compound  space group  case  functional  result
SrBi2O4  C2/m  F on O's site, site 4i at 0.33 0 0.58  r2SCAN+rVV10 with HSE06 band edges  transition level above valence band (+1/-1) 3.14 eV; transition level below conduction band (+1/-1) 0.59 eV
orthorhombic NiY2BaO5  Immm, no. 71  -  r2SCAN+U  formation energy -3.13 eV per atom
orthorhombic BeHg2Te3  Cmc21, no. 36  -  r2SCAN+rVV10  volume 29.8 Å³ per atom
Pb0.933Zn0.067Se  Fm-3m, no. 225  random mixed crystal  r2SCAN+rVV10  volume 28.6 Å³ per atom